Simulation summary

We ran transition-state theory on r2SCAN+rVV10 on a single hydrogen adatom on bare WC(0001) ending in W (remark: this method missed its lab check on barriers) and found that its single-path hopping rate in the most favourable direction at 25 °C is 1.4e+07 s⁻¹, its single-path hopping rate in the most favourable direction at 100 °C is 2.4e+08 s⁻¹, its single-path hopping rate in the most favourable direction at 250 °C is 6.1e+09 s⁻¹ and its single-path hopping rate in the most favourable direction at 400 °C is 3.8e+10 s⁻¹. When aqueous Si–Si bond cleavage in SiHF2-SiH3 (a cluster model of silicon) by H2O with the assistance of H3PO4 (associative pathway, 3 additional explicit waters, etchant concentration 1 mol/L) is calculated with PBE0-D3(BJ)/SMD//B3LYP-D4 (remark: this method missed its lab check), the Gibbs free energy of association of the separated reactants into the reactant complex at 25 °C is 16.2 kJ/mol, the relative Gibbs energy of TS1 (Si-O bond forming and H transfer, 25 °C, separated reactants taken as zero) is 42.0 kJ/mol, the Gibbs free energy of the intermediate (adduct) relative to the separated reactants at 25 °C is 29.4 kJ/mol, the ΔG(TS2) vs. separated reactants (Si-Si breaks, H transfer, 25 °C) is 96.3 kJ/mol and the relative Gibbs energy of the post-reaction complex (25 °C, separated reactants as zero) is -86.1 kJ/mol. We ran DFT (r2SCAN) on an O atom (bonded to 2 In and 1 Zn; 2.80 Å from the defect) at interstitial H (charge -1; as H on metal; nearest metals Ga at 1.7 Å, Zn at 1.8 Å, Ga at 2.7 Å, Ga at 3.1 Å and In at 3.2 Å) in non-crystalline In–Ga–Zn oxide with [In]:[Ga]:[Zn] = 2:3:1 (remark: such values missed their lab check; a learned potential made the glass; usually not the lowest form at this charge) and found that its ¹⁷O quadrupole coupling C_Q (eQV_zz/h) is 6.56 MHz and its ηQ is 0.72. When the C_{Si}-Ti_{Si} complex in 4H-SiC in P6_3mc, no. 186 (4H polytype, charge -1, spin 1/2, on the quasi-cubic site of Si and the quasi-cubic site of Si, about C1 symmetry, nucleus: Si with 4 C at 1.83 to 1.90 Å, 3.03 Å from the atom with the most spin) is calculated with PBEsol on HSE06 geometries, the net spin within the atom's Voronoi cell is 0.015 electrons. When the aqueous conversion of [Au(C2H3N3)(H2O)]⁺ and C2H3N3 into [Au(C2H3N3)2]⁺ and H2O (ligand, in any protonation state: 1,2,4-triazole) is calculated with ωB97M-V/C-PCM//B3LYP-D4 with no outer waters (remark: the same calculation in ωB97M-V/SMD missed its lab check), the log10 of the stability constant at 25 °C is 9.9. When the C_{N}-O_{N} complex in wurtzite AlN in P6_3mc, no. 186 (charge +1, spin 1/2, about C1 symmetry, nucleus: Al with 3 N at 1.88 to 1.90 Å and 1 C at 1.95 Å, 1.95 Å from the atom with the most spin) is calculated with hybrid DFT (HSE06), the ²⁷Al nuclear quadrupole coupling constant (NQCC) is 3.45 MHz, the quadrupolar asymmetry parameter ηQ is 0.85, the net spin within the atom's Voronoi cell is 0.006 electrons, the atomic s spin population ρs (PAW sphere) is -0.003 electrons, the p-projected spin magnetization within the atom's PAW sphere is -0.002 electrons and the d contribution to the site's PAW-sphere spin magnetisation is 0.004 electrons. When the gas-phase protolysis Ti(CH3)Cl3 + CH3CH(CH3)OH → Ti(CH3CH(CH3)O)(CH3)Cl2 + HCl is calculated with ωB97X-D3(BJ), the ΔrS(298 K, 1 bar) is -15.7 J/(mol K) and the ΣZPE(products) − ΣZPE(reactants) is -11.0 kJ/mol. We ran rev-vdW-DF2 on atomic Cl on the N-terminated ε-TaN(10-11) surface (1.2 Cl atoms per nm², energetically preferred site) and found that its maximum displacement of the host atoms is 0.07 Å and its E_strain(host) is 0.14 eV. We ran hybrid DFT (HSE06) on a silicon vacancy with 4 added hydrogen atoms near the interface of Si2N2O on silicon(001) (d_int = 3.5 Å (in Si, from interface #1)) (remark: one site in one model; a broken-symmetry spin state; not checked against measurements) and found that its total binding energy with respect to 4 isolated H atoms (positive = stable), with the charge state held at 0 is 12.95 eV, its Eb(4 H), free-atom reference, positive if bound, EF at EV(Si) is 12.88 eV and its binding energy vs. 4 free H atoms (bound if > 0), Fermi energy at the centre of the Si gap is 12.95 eV. We ran rev-vdW-DF2 on the band of the Si-H stretch of SiH bonded to two Ge and Si (one mode per cell) at the reacting site after the step SiH2* → SiH* + H* (bridging neighbouring atoms of two dimers in one row (Ge and Ge)) on (2×1)-reconstructed Si(001) with all other surface sites left bare (simulation cell of 2.4 nm²) (remark: the product may have lower forms) and found that its mean internuclear distance r of the bonds taking part in the stretch is 1.522 Å. When the aqueous cleavage of the In-O bond of In(OH)2(H2O)-OGa(OH)2(H2O) (a cluster model of an oxide of In, Ga, Zn or Sn, such as IGZO or ITO) by oxalic acid (3 additional explicit H₂O, etchant at 1 mol L⁻¹, path starting with binding of the new group at the metal center) is calculated with B3LYP-D4/C-PCM (remark: this method missed its lab check; the metal has fewer neighbors than in many solids, so may react far more easily than its film; the metal may hold too few waters; ωB97M-V's barriers on metals are below measured ones; forms with a further bridge, which can be much lower, were left out), the G(top) − G(bottom) at 25 °C for the two points that set the ωB97M-V barrier is 48.2 kJ/mol. We ran r2SCAN+rVV10 on aniline adsorbed on GaN(0001), with three Cl for every four top Ga atoms (molecular adsorption, coverage 0.95 nm⁻²) (remark: the slab has an unscreened polarization field; a bond of the surface opens) and found that its shortest N(adsorbate)-Ga(surface) bond length is 2.05 Å, its shortest donor-H-to-acceptor distance in N-H···Cl hydrogen bonds from the adsorbate is 2.12 Å, its largest C-N bond length change, adsorbed minus free molecule is 0.076 Å, its largest N-H bond length change, adsorbed minus free molecule is 0.025 Å and its largest adsorption-induced change in C-C bond length is -0.011 Å. When a ferroelectric o-phase (Pca21) Hf0.5Zr0.5O2 (001) layer between two grounded Au (111) contacts (8 cation planes thick, ordered alloy, fcc Au strained to fit the film, abrupt single-domain model, polarization counted from cubic fluorite, polarized from bottom to top, with one O moved from the film's outermost layer into the electrode at the bottom interface, one per 79 Å², neutral cell, planes counted from the interface that the polarization points away from) is calculated with r2SCAN+rVV10 (remark: not checked against measurements; an electrode reconstructed), the mean cation Bader charge q_Bader in cation plane 7 is 2.67 e and the mean cation Bader charge q_Bader in cation plane 8 is 2.54 e. We ran PW6B95-D3(BJ)//ωB97X-D3(BJ) on the gas-phase ligand exchange BBr2CH3 + Al(CH3)3 → BBr(CH3)2 + Al(CH3)2Br (remark: not checked against measurements) and found that its activation enthalpy at 298 K relative to the separated reactants on the singlet surface is -13.4 kJ/mol. When Zr at the coincidence interface of Ru(0001) with Ti-terminated TiN(111) (one solute atom per 1.01 nm², matched at 16:13 surface cells, rotated by 13.9°, TiN strained by 0.3% and 0.3%) is calculated with DFT (r2SCAN) (remark: this method missed its lab check; an idealized interface, with no sites tried inside the TiN; the conductor would break within itself first), the Rice-Wang change in cleavage work per impurity atom (negative when embrittling), impurity left on the Ru side of the cleaved interface is -1.26 eV and the change in ideal work of separation per area, solute remaining on the Ru surface is -0.20 J m⁻². We ran ωB97M-V//r2SCAN+rVV10 on the reaction La(OCH3)* + 2 Cl* → La vacancy + LaCl2(OCH3)(g) at a top La atom (originally bonded to 8 Cl) on LaCl3(10-10) surface (cell area 1.96 nm²) (remark: not checked against measurements) and found that its desorption energy of the etching product is 5.35 eV. When the Ca_{Al}-Zr_{Al} complex in α-Al2O3 (charge +1, spin 1/2, about C1 symmetry, nucleus: O with 4 Al at 1.86 to 1.98 Å, 2.61 Å from the atom with the most spin) is calculated with PBEsol on HSE06 geometries, the a_iso(¹⁷O) is -2.40 MHz, the anisotropic ¹⁷O hyperfine coupling constant b (A∥ = a + 2b) is -7.16 MHz, the CQ(¹⁷O) is 1.76 MHz and the net spin within the atom's Voronoi cell is 0.043 electrons. We ran r2SCAN molecular dynamics on the recoil ejection of AlCl from the surface of Cl-modified Al(111) (14.5 Cl nm⁻² added to the bare surface) (kick along the outward normal to the group fragment of 1 Al and 1 Cl as a whole with ligands that it shared with its neighbours, which has 8 Al-Al and 1 Cl-Al bonds to the surface and whose Al lies 5.68 Å below the highest atom, 0.83 nm² cell at 0 K, one trajectory after a recoil of 11.31 eV, the departing fragment being the kicked atoms with any ligands that hung on them, less any that have broken away) and found that its rise of the departing fragment at a time of 114.27 fs is 3.51 Å, its rise of the departing fragment at a time of 183.5 fs is 4.01 Å, its rise of the departing fragment at a time of 231.84 fs is 4.55 Å, its rise of the departing fragment at a time of 266.79 fs is 5.05 Å, its rise of the departing fragment at a time of 305.74 fs is 5.55 Å and its rise of the departing fragment at a time of 344.7 fs is 6.04 Å. When a C atom (bonded to O and Co, and to Ti of the surface; one of 2 alike) of intact adsorbed CoCp(CO)2 on TiN(100) (clean surface) (adsorbate coverage of 0.86 per nm²) is calculated with r2SCAN ΔSCF on r2SCAN+rVV10 geometries (remark: not checked against measurements; partly dissociated, with a bond stretched by over 18%), the C 1s binding energy shift vs. C bound to O and Co in gaseous CpCo(CO)2 (adsorbate-free surface's work function added) is -4.11 eV, the initial-state part of the C 1s shift (relative to C bonded to O and Co in gaseous CoCp(CO)2, after adding the adsorbate-free surface's work function) is -1.30 eV and the final-state (screening) part of the C 1s shift (relative to C bonded to O and Co in gaseous CoCp(CO)2, after adding the adsorbate-free surface's work function) is -2.81 eV. When Ge at the [1-210](10-12) STGB in hcp Ru (tilt axis [1-210], boundary plane (10-12)) (solute swapped for a Ru atom 1.9 Å from the plane of the boundary, one per 0.69 nm² of boundary area) is calculated with DFT (r2SCAN) (remark: this method missed its lab check), the energy of the segregated solute minus that of the solute on a substitutional site in bulk Ru is -0.34 eV. When a Zn atom (bonded to 4 O; to 5 O without the defect; 3.58 Å from the defect) at interstitial H (charge -1; as H on metal; nearest metals In at 2.0 Å, In at 2.1 Å, In at 2.8 Å, In at 3.0 Å and Zn at 3.0 Å) in indium zinc oxide (amorphous, 2 In per 1 Zn) is calculated with DFT (r2SCAN) (remark: such values missed their lab check; a learned potential made the glass; usually not the lowest form at this charge; includes a lasting rearrangement of the glass), the C_Q(⁶⁷Zn) is -23.8 MHz and the ηQ is 0.61. We ran G0W0@ωB97X-D3(BJ)//ωB97X-D3(BJ) on gaseous Ge(OH)(acac) (name: (acetylacetonato)(hydroxo)germanium) (remark: not checked against measurements) and found that its IE of occupied level 17, numbered from the top with degenerate levels merged is 23.0 eV, its IE of occupied level 18, numbered from the top with degenerate levels merged is 24.2 eV, its IE of occupied level 19, numbered from the top with degenerate levels merged is 25.1 eV, its IE of occupied level 20, numbered from the top with degenerate levels merged is 29.7 eV and its IE of occupied level 21, numbered from the top with degenerate levels merged is 31.9 eV. When a Ga vacancy decorated with 3 H atoms near the Al2O3/GaN(0001) interface (0.8 Å deep in GaN, interface 1, Ga-face (0001) GaN/Al2O3) is calculated with HISS (remark: one site in one model; a metastable level in HSE06; the same calculation in HSE06 missed its lab check), the +1/0 CTL relative to the GaN VBM is 0.76 eV. We ran RPBE//rev-vdW-DF2 on Si2H6* on Si-terminated tetragonal MoSi2(112) with Cl* preadsorbed at 8.1 nm⁻² (A = 1.24 nm²) (remark: the same calculation in rev-vdW-DF2 missed its lab check on clean surfaces; the surface itself rearranges; the layer has a lower arrangement that the search missed; may include a further rebuilding of the surface) and found that its E_ads (negative if bound) is 0.33 eV and its weakening of adsorption relative to the clean surface (positive if weaker) is 0.13 eV.